1. Ag2Au4Zn [Cmmm]: DFT-r2SCAN mean imaginary part of the interband dielectric function from 800 to 2500 nm 30
2. KZnPuS3 [Cmcm]: r²SCAN+rVV10 shifted to the HSE06 gap refractive index for 589 nm light polarised parallel to the a-axis 2.42, RI at 589 nm (along b) 2.11, c-axis refractive index at 589 nm 2.31
3. C14H8O3 [C2/c, No. 15]: r²SCAN+rVV10 shifted to the HSE06 gap long-wavelength refractive index 1.97, optical permittivity ε_opt 3.88, refractive index n (λ = 589 nm) 2.12, Δn (long-wavelength limit) 0.651, Δn at 589 nm 0.900, νd 5.7
4. Ni3RhAs8 [P2/m]: DFT-r2SCAN unscreened intraband plasma energy 3.38 eV, lowest bare plasma energy over all polarisations 2.57 eV, ħω of the lowest plasmon 20.57 eV, solar absorptance of an opaque sample 45 %, light transmittance τv of a 10 nm layer 17 %, width of the hyperbolic frequency range 0.00 eV
5. thallium zinc rhodium fluoride TlZnRhF6 [Imma, No. 74]: DFT-r2SCAN electron m* (∥ b) 1.1 mₑ, electron m* (∥ a) 14 mₑ, c-axis electron effective mass 15 mₑ
6. intermetallic Mg4AuIn3 [P4/mmm, No. 123]: DFT-r2SCAN Au 5d orbital occupancy per atom 9.8, occupied Au 5d band centre relative to EF -5.22 eV, In 5s orbital occupancy per atom 1.5, occupied In 5s band centre relative to EF -5.40 eV, In 5p orbital occupancy per atom 2.8, occupied In 5p band centre relative to EF -3.00 eV
7. intermetallic In2GaBi [P4/mmm, No. 123]: r²SCAN+rVV10 N(EF) 0.48 per eV per atom
8. intermetallic La3Fe4Ga4 [I-43m, No. 217]: DFT-r2SCAN G 36.8 GPa, Young's modulus (Y) 94.8 GPa, Poisson ratio (ν) 0.29, calculated density 6.74 g cm⁻³, bulk modulus B 74.8 GPa, elastic anisotropy index Aᵁ 0.03
9. niobium boride Nb3B2 [P4/mbm, No. 127]: DFT-r2SCAN G 176 GPa, Young's modulus (Y) 426 GPa, Poisson ratio (ν) 0.21, calculated density 7.86 g cm⁻³, bulk modulus B 245 GPa, elastic anisotropy index Aᵁ 0.05 [experiment: density = 8 g/cm³ (X-ray)]
10. nickel platinum antimonide Ni9Pt2Sb [P4/mmm, No. 123]: DFT-r2SCAN calculated density 11.9 g cm⁻³
11. TlAgHgTe2 [C2/m]: r²SCAN+rVV10 nearest-neighbour Ag–Te distance 2.73 Å, nearest-neighbour Hg–Te distance 2.75 Å, nearest-neighbour Tl–Te distance 3.36 Å
12. intermetallic V2MoCr2 [R-3m, No. 166]: DFT-r2SCAN spectral position of the reflectivity minimum 430 nm, reflectivity at the dip 58 %
13. gadolinium iron cobalt silicide GdFeCoSi2 [I-4m2, No. 119]: DFT-r2SCAN gadolinium electric field gradient (Vzz) -9.22 ×10²¹ V/m², asymmetry parameter of the electric field gradient at Gd 0.00, absolute value of the nuclear quadrupole coupling constant of gadolinium 283 MHz, highest zero-field quadrupole resonance frequency of the Gd nuclei 142 MHz, iron electric field gradient (Vzz) 0.08 ×10²¹ V/m², asymmetry parameter of the electric field gradient at Fe 0.00
14. copper magnesium oxide CuMg2O3 [Immm, No. 71]: DFT-r2SCAN magnetic transition temperature (MFA) 442 K, TCW -366 K, magnon band width 331 meV, largest spin-wave velocity 190 km/s, slowest magnon speed 6.4 km/s
15. barium iron oxide Ba2FeO4 [I4/mmm, No. 139]: r²SCAN+U enthalpy of formation -2.4 eV atom⁻¹
16. intermetallic Mn2CrGa [P4/mmm, No. 123]: DFT-r2SCAN ρλ product along the least favorable axis 16.5 ×10⁻¹⁶ Ω m², spin polarisation of the current 54 %
17. La2Au2Sb [P4/mbm]: r²SCAN+rVV10 spectral reflectance R(λ) at 450 nm 49 %, spectral reflectance R(λ) at 550 nm 47 %, spectral reflectance R(λ) at 633 nm 57 %, spectral reflectance R(λ) at 650 nm 58 %
18. TiCr [P63/mmc]: DFT-r2SCAN Ti 3d orbital occupancy per atom 2.9, occupied Ti 3d band centre relative to EF -1.21 eV, Cr 3d orbital occupancy per atom 5.1, occupied Cr 3d band centre relative to EF -1.82 eV
19. cesium barium arsenide CsBaAs3 [C2/m, No. 12]: r²SCAN+rVV10 n-type DOS effective mass 2.6 mₑ, effective density of states for electrons at room temperature 1e+20 cm⁻³, energy of the next conduction band above the lowest one 0.34 eV, effective mass of holes 3.3 mₑ, density-of-states mass md* for holes 4.9 mₑ, VB effective density of states at room temperature 2.8e+20 cm⁻³
20. palladium platinum phosphide PdPt5P [P4/mmm, No. 123]: DFT-r2SCAN enthalpy of formation -0.2 eV atom⁻¹
21. CaBiF6 [R-3]: DFT-r2SCAN G 9.8 GPa, Young's modulus (Y) 19.8 GPa, Poisson ratio (ν) 0.01, calculated density 4.26 g cm⁻³, bulk modulus B 2.2 GPa, elastic anisotropy index Aᵁ 19
22. chromium cobalt boride Cr2CoB2 [P4/mbm, No. 127]: DFT-r2SCAN real part of the dielectric function at 633 nm 5.3, imaginary part of the dielectric function at 633 nm 24
23. BaCu(SeO3)2 [P2_1/c, No. 14]: DFT-r2SCAN band-gap shift per unit pressure 17.3 meV/GPa, calculated dE_g/d ln V -0.66 eV, calculated logarithmic volume derivative of the minimum direct bandgap 1.54 eV, slope of ln(magnetic moment) vs. ln(volume) 0.02, bulk modulus B 38.0 GPa
24. C12H9Br3N2Zn [P-1, No. 2]: r²SCAN+rVV10 shifted to the HSE06 gap refractive index for 589 nm light polarised at an angle of 18° to the a-axis 1.70, refractive index for 589 nm light polarised at an angle of 32° to the b-axis 1.98, principal index of refraction at λ = 589 nm with vibration direction 41° from c 2.52